DFT (r2SCAN) run on Ca3SbN (space group P63/mmc, hexagonal) finished: formation energy from the elements = -1.29 eV per atom
hybrid DFT (HSE06) run on SrLaMgHfO5F (space group P21) finished: formation energy from the elements = -3.41 eV per atom
DFT (r2SCAN) run on MgSe (space group Cmcm) finished: formation energy from the elements = -1.42 eV per atom; vs expt.: MgSe (rocksalt, Fm-3m): formation enthalpy = -272.3 kJ/mol (298 K)
hybrid DFT (HSE06) run on Sr4Al6O12Se (space group I-43m) finished: formation energy from the elements = -3.10 eV per atom
DFT (r2SCAN) run on Ir8B8I (space group C2/m, monoclinic) finished: formation energy from the elements = -0.19 eV per atom
DFT (r2SCAN) run on MoTa3KSi8N16 (space group P-6m2, hexagonal) finished: formation energy from the elements = -1.20 eV per atom
DFT (r2SCAN) run on strontium metatantalate (SrTa2O6) (space group I4/mmm, tetragonal) finished: formation energy from the elements = -3.25 eV per atom
r2SCAN+rVV10 run on LaC3O (space group P-3m1, trigonal) finished: formation energy from the elements = -1.31 eV per atom
r2SCAN+rVV10 run on C2H6BPO3 (space group P3, trigonal) finished: formation energy from the elements = -0.99 eV per atom
DFT (r2SCAN) run on GePBr (space group Pnma, orthorhombic) finished: formation energy from the elements = -0.29 eV per atom
r2SCAN+rVV10 run on thortveitite-type magnesium pyroarsenate finished: formation energy from the elements = -2.10 eV per atom
DFT (r2SCAN) run on Ti3MnO8 (space group P-4m2, tetragonal) finished: formation energy from the elements = -2.96 eV per atom
DFT (r2SCAN) run on Ni4Al3Si (space group R3) finished: formation energy from the elements = -0.62 eV per atom
DFT (r2SCAN) run on LaMgGe (space group P4/nmm), no spin finished: formation energy from the elements = -0.68 eV per atom
DFT (r2SCAN) run on Fe4MnTe4 (space group Pmm2, orthorhombic) finished: formation energy from the elements = -0.13 eV per atom
DFT (LDA) run on SnPd2Th2 (space group P4/mbm, tetragonal) finished: formation energy from the elements = -0.88 eV per atom
DFT (r2SCAN) run on W2HfC2 (space group R-3m, rhombohedral) finished: formation energy from the elements = -0.41 eV per atom
DFT (r2SCAN) run on Ta3Sn (space group Pm-3n) finished: formation energy from the elements = -0.08 eV per atom
HSE06+D3 run on Ti13P2S27 (space group P3), no spin finished: formation energy from the elements = -1.32 eV per atom
DFT (r2SCAN) run on Fe2AlB2 (space group Cmmm) finished: formation energy from the elements = -0.31 eV per atom
DFT (r2SCAN) run on Be5Zr3Si (space group P-6m2, hexagonal) finished: formation energy from the elements = -0.40 eV per atom
r2SCAN+rVV10 run on In9Se8 (space group P-6m2, hexagonal) finished: formation energy from the elements = -0.53 eV per atom
hybrid DFT (HSE06) run on Mg5FeSiO8 (space group Immm) finished: formation energy from the elements = -2.65 eV per atom
DFT (r2SCAN) run on ScMgYO4 (space group Pnma, orthorhombic) finished: formation energy from the elements = -3.53 eV per atom
DFT (r2SCAN) run on Th3Y4KAs6Te2 (space group P63/mmc, hexagonal) finished: formation energy from the elements = -1.68 eV per atom
r2SCAN+D4 run on Te3SO12 (space group P-1) finished: formation energy from the elements = -1.02 eV per atom
hybrid DFT (HSE06) run on Ba2AlTaO6 (space group R-3m) finished: formation energy from the elements = -3.07 eV per atom
r2SCAN+rVV10 run on BiLi7S2 (space group P41212, tetragonal) finished: formation energy from the elements = -1.12 eV per atom
DFT (r2SCAN) run on manganese(III) oxide (Mn2O3) (space group R-3, rhombohedral) finished: formation energy from the elements = -2.05 eV per atom; vs expt.: Mn2O3 (cubic, Ia-3): formation enthalpy = -959 kJ/mol
DFT (r2SCAN) run on magnesium selenate (MgSeO4) (space group Cmcm, orthorhombic) finished: formation energy from the elements = -1.57 eV per atom; vs expt.: MgSeO4 (phase not stated): formation enthalpy = -968.04 kJ/mol, or -1.6722 eV/atom (298 K)
DFT (r2SCAN) run on Sn2GeO4 (space group P42/mbc, tetragonal) finished: formation energy from the elements = -1.54 eV per atom
r2SCAN+rVV10 run on tin niobate (SnNb2O6) (space group C2/c, monoclinic) finished: formation energy from the elements = -2.64 eV per atom